crystal & symmetry & system & functional & ΔE for NH3 release [eV per molecule] & mass loss as NH3 in the first decomposition step [%] \\
\hline
orthorhombic NaCN2H & No. 57 & species: NH3 & r²SCAN & 0.50 & 8.9 \\